{"formula": "Ti3Rh2Pd", "sg": "P4/mmm", "case": "(110) surface, 8.2 Å film", "xc": "rMS-RPBEl", "remark": "doubtful: it includes the strain energy of another functional's geometry", "surface formation energy [J m⁻²]": 1.86}
{"formula": "CoPdSi4", "sg": "R-3m", "case": "(11-20) surface, 3.9 Å film", "xc": "MACE-MPA-0 (machine-learned potential)", "surface formation energy [J m⁻²]": 1.30}
{"formula": "Fe2Co3", "sg": "R-3m", "case": "(0001) surface, 4.0 Å film", "xc": "LDA", "surface formation energy [J m⁻²]": 3.26}
{"formula": "TiGaAl", "sg": "I4_1/amd", "case": "(001) surface, 12.0 Å film", "xc": "HSE06", "remark": "doubtful: it includes the strain energy of another functional's geometry", "surface formation energy [J m⁻²]": 1.75}
{"formula": "TiNiSi2", "sg": "P4/nmm", "case": "(101) surface, 9.8 Å film", "xc": "HSE06", "remark": "doubtful: it includes the strain energy of another functional's geometry", "surface formation energy [J m⁻²]": 2.12}
{"formula": "BaSc4Al5", "sg": "P4/mmm", "case": "(101) surface, 13.6 Å film", "xc": "HSE06", "remark": "doubtful: it includes the strain energy of another functional's geometry", "surface formation energy [J m⁻²]": 1.22}
{"formula": "Pb6S5Te", "sg": "P2/m", "case": "(110) surface, 7.3 Å film", "xc": "HSEsol+SOC", "remark": "doubtful: it includes the strain energy of another functional's geometry", "surface formation energy [J m⁻²]": 0.28}
{"formula": "Rh8Co", "sg": "I4/mmm", "case": "(100) surface, 8.0 Å film", "xc": "HSE06", "remark": "not the ground state; doubtful: it includes the strain energy of another functional's geometry", "surface formation energy [J m⁻²]": 2.16}
{"formula": "KNaPdSe2", "sg": "Cmc2_1", "case": "(110) surface, 7.1 Å film", "xc": "r2SCAN", "remark": "doubtful: it includes the strain energy of another functional's geometry", "surface formation energy [J m⁻²]": 0.80}
{"formula": "Ti4Ru5Ga", "sg": "P4/mmm", "case": "(110) surface, 8.6 Å film", "xc": "r2SCAN", "surface formation energy [J m⁻²]": 2.67}
{"formula": "MgZn3O4", "sg": "Cmcm", "case": "(100) surface, 7.8 Å film", "xc": "HSE12s", "remark": "doubtful: it includes the strain energy of another functional's geometry", "surface formation energy [J m⁻²]": 3.34}
{"formula": "Mg3Zn2In", "sg": "P4/mmm", "case": "(110) surface, 9.2 Å film", "xc": "MS-B86bl", "remark": "doubtful: it includes the strain energy of another functional's geometry", "surface formation energy [J m⁻²]": 0.73}
{"formula": "PtS2", "sg": "Fd-3m", "case": "(001) surface, 10.0 Å film", "xc": "MACE-MPA-0+D3(BJ) (machine-learned potential)", "surface formation energy [J m⁻²]": 1.11}
{"formula": "NaCd4P3", "sg": "R-3m", "case": "(11-20) surface, 6.5 Å film", "xc": "r2SCAN", "surface formation energy [J m⁻²]": 0.67}
{"formula": "CsKPdH4", "sg": "I-4m2", "case": "(100) surface, 9.1 Å film", "xc": "PET-MAD-S 1.6 (machine-learned potential)", "surface formation energy [J m⁻²]": 0.19}
{"formula": "HfNi2As2", "sg": "P-3m1", "case": "(11-20) surface, 3.9 Å film", "xc": "r2SCAN", "surface formation energy [J m⁻²]": 1.18}
{"formula": "Zr6Ga2Al", "sg": "P-62m", "case": "(10-10) surface, 6.5 Å film", "xc": "HSE06", "remark": "doubtful: it includes the strain energy of another functional's geometry", "surface formation energy [J m⁻²]": 2.04}
{"formula": "Sc2Cu2Sn", "sg": "Cmmm", "case": "(110) surface, 11.9 Å film", "xc": "r2SCAN", "surface formation energy [J m⁻²]": 1.55}
{"formula": "Ba3Pd2Ge4", "sg": "C2/m", "case": "(110) surface, 4.0 Å film", "xc": "MACE-MPA-0 (machine-learned potential)", "surface formation energy [J m⁻²]": 0.62}
{"formula": "alpha-WB", "sg": "I4_1/amd", "case": "(100) surface, 4.7 Å film", "xc": "PBEsol", "surface formation energy [J m⁻²]": 3.96}
{"formula": "RuCuAl3", "sg": "I4mm", "case": "(110) surface, 4.4 Å film", "xc": "BLYP", "remark": "doubtful: it includes the strain energy of another functional's geometry", "surface formation energy [J m⁻²]": 0.67}
{"formula": "Pd6Zn2B", "sg": "Fm-3m", "case": "(111) surface, 9.1 Å film", "xc": "PBEsol", "surface formation energy [J m⁻²]": 1.54}
{"formula": "VRh", "sg": "P2/m", "case": "(001) surface, 13.0 Å film", "xc": "PET-OMat-S (machine-learned potential)", "surface formation energy [J m⁻²]": 2.19}
{"formula": "RbHgSbSe3", "sg": "P2_1/c", "case": "(001) surface, 4.2 Å film", "xc": "PBEsol", "surface formation energy [J m⁻²]": 0.22}